Simulation summary

r²SCAN gives Sc2GaP (space group No. 63) an interband ε2 (0.5 eV) of 13, an interband ε2 (0.75 eV) of 6.9, an interband ε2 (1 eV) of 9.8, an interband ε2 (1.25 eV) of 12, an interband ε2 (1.5 eV) of 12 and an interband ε2 (2 eV) of 19.
r²SCAN+rVV10 predicts that Ba4IrAuI2 (space group No. 10) has an interband ε2 (0.5 eV) of 2.5, an interband ε2 (0.75 eV) of 3.6, an interband ε2 (1 eV) of 4.3, an interband ε2 (1.25 eV) of 4.2, an interband ε2 (1.5 eV) of 3.2 and an interband ε2 (2 eV) of 3.7.
r²SCAN gives RuIr5 (space group No. 65) an interband ε2 (3 eV) of 20 and an interband ε2 (5 eV) of 6.7.
r²SCAN predicts that Mn3Fe5 (space group No. 65) has an interband ε2 (3 eV) of 16 and an interband ε2 (5 eV) of 6.8.
r²SCAN predicts that CeCoCd (space group No. 63) has an interband ε2 (0.5 eV) of 31, an interband ε2 (0.75 eV) of 39, an interband ε2 (1 eV) of 41, an interband ε2 (1.25 eV) of 41, an interband ε2 (1.5 eV) of 39 and an interband ε2 (2 eV) of 31.
r²SCAN predicts that Cu4Au3Zn4 (space group No. 71) has an interband ε2 (0.5 eV) of 52, an interband ε2 (0.75 eV) of 28, an interband ε2 (1 eV) of 20, an interband ε2 (1.25 eV) of 16, an interband ε2 (1.5 eV) of 9.6 and an interband ε2 (2 eV) of 4.5.
r²SCAN predicts that MgZn3 (space group No. 59) has an interband ε2 (3 eV) of 11 and an interband ε2 (5 eV) of 1.9.
r²SCAN predicts that Ca8Rh2Sn (space group No. 12) has an interband ε2 (0.5 eV) of 48, an interband ε2 (0.75 eV) of 28, an interband ε2 (1 eV) of 19, an interband ε2 (1.25 eV) of 23, an interband ε2 (1.5 eV) of 17 and an interband ε2 (2 eV) of 13.
r²SCAN gives Ba2RhAg2 (space group C2/m) an interband ε2 (0.5 eV) of 30, an interband ε2 (0.75 eV) of 25, an interband ε2 (1 eV) of 20, an interband ε2 (1.25 eV) of 17, an interband ε2 (1.5 eV) of 17 and an interband ε2 (2 eV) of 13.
r²SCAN gives Au2GaGe (space group No. 160) an interband ε2 (3 eV) of 8.4 and an interband ε2 (5 eV) of 4.0.
r²SCAN gives Pt8ZnB2 (space group No. 12) an interband ε2 (0.5 eV) of 112, an interband ε2 (0.75 eV) of 60, an interband ε2 (1 eV) of 44, an interband ε2 (1.25 eV) of 32, an interband ε2 (1.5 eV) of 27 and an interband ε2 (2 eV) of 19.
r²SCAN gives Ti4CrCo3 (space group No. 123) an interband ε2 (0.5 eV) of 63, an interband ε2 (0.75 eV) of 37, an interband ε2 (1 eV) of 17, an interband ε2 (1.25 eV) of 16, an interband ε2 (1.5 eV) of 18 and an interband ε2 (2 eV) of 21.